DFT results

Formula  System  Functional  Remark  ΔH(298 K) of reaction [eV]
reaction Ru(dmpd)2(g) + 1/2 CH3OH(g) → Ru(s) + 2 Hdmpd(g) + 1/2 CO(g)  Hdmpd: 2,4-dimethyl-1,3-pentadiene, dmpd: 2,4-dimethylpentadienyl  ωB97M-V with measured sublimation enthalpies  this method missed its lab check  -1.00
deposition of solid Pt by PtF₆(g) + Al(CH₃)₃(g) → Pt(s) + AlF₃(g) + 3 CH₃F(g)  -  ωB97M-V with measured sublimation enthalpies  this method missed its lab check  -13.42